Computed values

Q: What does HSE06 ΔSCF on r2SCAN+rVV10 geometries give for a Hf atom (in Cl3H2HfO2Y; bonded to O and 3 Cl) of the adsorbed product of the step Y-O-H* + HfCl4 → Y-O-HfCl3* + HCl (earlier: YCp3 binds at O-H and loses Cp as CpH, then H2O replaces the grafted group's Cp with OH, releasing CpH (twice)) on α-cristobalite SiO2(101) with 4.9 single silanols per nm² (coverage 0.61 per nm²) (remark: its lab check passed, but had no case like this; one OH had gained or lost an atom beforehand, which the equation doesn't show; its calibration, in a metal, may not carry over; the product may have lower forms; less sure for a transition metal in a compound)?
A: The Hf 4f7/2 binding energy (referenced to the vacuum level of the adsorbate-free surface, calibrated to one measured line) is 22.87 eV.

Task: estimate the PBEsol ΔSCF on r2SCAN+rVV10 geometries result for a Hf atom (bonded to 4 Cl, and to 2 O of the surface) of intact adsorbed HfCl4 on bare, unpassivated (-111) surface of the monoclinic polymorph of HfO2 (adsorbate coverage of 0.76 per nm²) (remark: its lab check passed, but had no case like this; partly dissociated, with a bond stretched by over 18%; its calibration, in a metal, may not carry over; less sure for a transition metal in a compound).
Answer: Hf 4f7/2 binding energy (referenced to the vacuum level of the adsorbate-free surface, calibrated to one measured line) 21.91 eV